[DFT-PBE] NaLaMn₂O₆ in Imma, No. 74: E_form = -1.93 eV atom⁻¹
[DFT-r2SCAN] Ba₉Sr₄₀Zn₂₆ in P2/m, No. 10: E_form = -0.13 eV atom⁻¹
[DFT-r2SCAN] K₂Be₅H₁₂ in P1, No. 1: E_form = -0.20 eV atom⁻¹
[HSEsol] Cu₂CdHfTe₄ in I4̄2m, No. 121: E_form = -0.44 eV atom⁻¹
[DFT-r2SCAN] RaBiO3 in Imma: E_form = -1.93 eV atom⁻¹
[DFT-r2SCAN] Mn4Ni2RuPd in I4/mmm: E_form = -0.24 eV atom⁻¹
[r²SCAN+U] LiCoP2O7 in C2: E_form = -2.21 eV atom⁻¹
[DFT-PBE] Ti2B2N in R-3m: E_form = -1.30 eV atom⁻¹